MACE-MPA-0 (machine-learned potential) predicts that Al on a lattice site (AlGa) in orthorhombic gallium (Ga) (Cmce) (1 in every 32 substituted) has a substitutional energy of 0.1 eV.

LDA gives Bi substituting for Sn in Co3InSnS2 (R-3m) (1 in 4) (remark: doubtful: it includes the strain energy of another functional's geometry) a substitutional energy of 0.9 eV.

PET-OMAD-S (machine-learned potential) gives Pb at the Ga position (PbGa) (site 2 of 2) in triclinic InGa$_2$Al$_3$N$_6$ (P1) (1 in every 4 substituted) a substitutional energy of 4.1 eV.

PBEsol gives Co on a lattice site (CoCu) in hcp copper (P6$_3$/mmc) (1 in every 36 substituted) a substitutional energy of 0.6 eV.

SevenNet-0 (machine-learned potential) predicts that I substituting for Se in ZrSSe (P-6m2) (1 in 8) (remark: doubtful: it includes the strain energy of another functional's geometry) has a substitutional energy of 0.1 eV.

SevenNet-l3i5 (machine-learned potential) gives N substituting for O (site 1 of 3) in KLaTa2O6 (Cmmm) (1 in 18) a substitutional energy of 2.3 eV.

r²SCAN+SOC predicts that As at the Ge position (AsGe) (5-fold site) in tetragonal LaIrGe$_3$ (I4mm) (1 in every 15 substituted) (remark: doubtful: it includes the strain energy of another functional's geometry) has a substitutional energy of -0.3 eV.

rSCAN predicts that Bi at the Pd position (BiPd) in monoclinic Ag$_2$PdO$_2$ (C2/m) (1 in every 7 substituted) (remark: doubtful: it includes the strain energy of another functional's geometry) has a substitutional energy of 0.2 eV.